Simulation summary

Formula; Symmetry; System; Theory; γ_surf [J m⁻²]
Ga₂In₃As₄Sb(100) surface; Imm2, #44; film 4.2 angstroms in thickness; MACE-MPA-0 (machine-learned potential); 0.4